Computed values

crystal; system; theory; remark; result
beta-TaRu; -; vdW-DF-cx; doubtful; average electron speed at the Fermi level 3.131 10⁵ m/s
half-Heusler LiMgP; -0.5% uniaxial strain along [110]; DFT (LDA); -; "total energy per atom referenced to zero strain 0.158 meV/atom; uniaxial stress σ (positive in tension) -0.548 GPa"